When a Si vacancy with added 2 H near the interface of SiO2 on the polar faces of 4H-SiC (at a depth of 0.7 Å in 4H-SiC, measured from interface 1 between its Si face (0001) and SiO2) is calculated with hybrid DFT (HSE06) (remark: one site in one model; the passivant doesn't stay bonded at the defect; the defect moves or rebonds away from this site; includes a wider rearrangement of the stack; its depth differs with its charge; a broken-symmetry spin state; this method missed its lab check), the E(+4/0) − EV in terms of the 4H-SiC valence band edge is 0.19 eV.